Calculated properties

compound, symmetry, functional, result
RbTlNiBr6, P312, r2SCAN+U+rVV10, magnetisation μ_0M 0.076 T
Ba6Ge2Br3Cl, No. 12, r2SCAN+rVV10, average QTAIM charge of Ba 1.29 e; average QTAIM charge of Ge -2.08 e; average QTAIM charge of Br -0.89 e; average QTAIM charge of Cl -0.90 e
AlPd3Ti2, No. 65, DFT (r2SCAN), maximum local spin magnetic moment μ_spin within a sphere 0.86 μB
PdMn2Ti3, No. 123, DFT (r2SCAN), stiffness matrix element C11 348 GPa; stiffness matrix element C12 104 GPa; stiffness matrix element C13 111 GPa; stiffness matrix element C33 325 GPa; stiffness matrix element C44 52.1 GPa; stiffness matrix element C66 73.9 GPa
AlFe8Sc3, No. 160, DFT (r2SCAN), cell volume per atom 14.2 Å3/atom
BeY4I5, No. 12, r2SCAN+rVV10, Y 4d orbital occupancy per atom 2.0; DOS-weighted average of E − E_F over occupied Y 4d states -2.51 eV; I 5p orbital occupancy per atom 5.3; DOS-weighted average of E − E_F over occupied I 5p states -4.71 eV
PtNi2Hf, No. 123, DFT (r2SCAN), hyperbolic spectral bandwidth Δ(ħω) 0.00 eV; ⟨ε_2^inter⟩ (800–2500 nm) 15
PtTlIO6, No. 149, DFT (r2SCAN), convex hull distance ΔE_hull 90 meV per atom; crystal binding energy relative to isolated atoms 3.41 eV atom⁻¹; theoretical density 7.04 g/cc; ΔE_f with SOC -0.496 eV atom⁻¹
TlLiCs2Cl6, No. 225, r2SCAN+rVV10, highest zero-field quadrupole resonance frequency of the Cl nuclei 14.3 MHz
CuCsC2, No. 131, DFT (r2SCAN), shear modulus G 11.9 GPa; Young modulus 31.6 GPa; ν 0.32; theoretical density 3.27 g/cc; bulk modulus B 19.2 GPa; universal elastic anisotropy (A_U) 33
AuIr2Y3, No. 123, DFT (r2SCAN), dip position in the reflection spectrum 450 nm; reflectivity at the dip wavelength 32 %
Ca3RhC3N3, No. 176, DFT (r2SCAN), slope of E_g versus pressure -7.9 meV/GPa; calculated bandgap volume deformation potential α_V 0.56 eV; calculated direct-gap volume deformation potential a_V 0.59 eV; bulk modulus B 70.4 GPa
TaAm3NaO6, No. 167, DFT (r2SCAN), shortest Ta–O bond length 2.02 angstrom; shortest Na–O bond length 2.38 angstrom; shortest Am–O bond length 2.46 angstrom
ZrV2F8, C2/m, r2SCAN+U, maximum local spin magnetic moment μ_spin within a sphere 2.25 μB
MnMoTa2, No. 51, DFT (r2SCAN), L* value 81; a* -2; color parameter b* 1; C*_ab 2
Ga4Pt4Ba, No. 137, DFT (r2SCAN), bandgap calculated with spin–orbit coupling (SOC) 0.00 eV